Calculated properties

Se_i within the layer of freestanding monolayer WSe2 (2H phase) under a biaxial tensile strain of 4% | HSE06 (remark: depends on the cell's size; the same atoms are lower as another defect; such values missed their lab check) | transition level above valence band (0/-1): 1.58 eV | transition level below conduction band (0/-1): -0.09 eV | transition level relative to the vacuum level (0/-1): -4.01 eV
cubic CdTe, La replacing Cd | r2SCAN+rVV10 with HSE06 band edges + a hydrogenic model with r2SCAN's band mass (remark: spin-orbit coupling matters here, and is left out; less sure for a partly filled d or f shell; this method missed its lab check) | transition level above valence band (+1/0): 1.56 eV | transition level below conduction band (+1/0): 0.01 eV
Al8SbAs7 (space group F-43m), Nb on Al's site, an ordered alloy, on the 16e site with 4 As neighbours at a mean 2.48 Å | G0W0@r2SCAN + r2SCAN relaxation energies (remark: less sure for a partly filled d or f shell; a charge may not be stable; not converged with the cell's size; not checked against measurements) | transition level above valence band (+2/+1): 0.22 eV
HfZrO4 (space group Pc), Mg on Hf's site next to interstitial H, net spin 1 μB at charge -2 and 0 μB at charge -3 | r²SCAN (remark: one charge is never the lowest (negative U); the pair isn't bound at some charges; this method missed its lab check) | transition level above valence band (-2/-3): 2.50 eV | transition level below conduction band (-2/-3): 1.96 eV
Ta on S's site in free-standing monolayer 2H-MoS2 | HSE06 (remark: such values missed their lab check) | transition level above valence band (+1/0): 1.27 eV | transition level below conduction band (+1/0): 0.95 eV | transition level relative to the vacuum level (+1/0): -5.10 eV | transition level above valence band (0/-1): 2.31 eV | transition level below conduction band (0/-1): -0.09 eV | transition level relative to the vacuum level (0/-1): -4.07 eV
Al7BN8 (space group Cm), Pt on Al's site, an ordered alloy, on the 4b site with 4 N neighbours at a mean 1.90 Å | HSE06 (remark: spin-orbit coupling matters here, and is left out; less sure for a partly filled d or f shell; the host's gap may be too narrow) | transition level above valence band (+3/+1): 0.68 eV | transition level below conduction band (+3/+1): 4.37 eV | transition level above valence band (+1/0): 2.03 eV | transition level below conduction band (+1/0): 3.02 eV | transition level above valence band (0/-1): 2.58 eV | transition level below conduction band (0/-1): 2.46 eV
α-Al2O3 (space group R-3c), Mo on Al's site, net spin 1 μB at charge +2 and 2 μB at charge +1 | r²SCAN (remark: this method missed its lab check) | transition level above valence band (+2/+1): 1.64 eV | transition level below conduction band (+2/+1): 5.51 eV
diamond cubic Si, substitutional Se dopant complexed with a substitutional Au dopant, total magnetization (μB): 2 for q = +1, 1 for q = 0 | r²SCAN (remark: the spin is unsure; this method missed its lab check) | transition level above valence band (+1/0): 0.33 eV | transition level below conduction band (+1/0): 0.45 eV